At the r2SCAN level, SrMn₆O₁₂F in P1, No. 1 shows a computed band gap of 0.57 eV.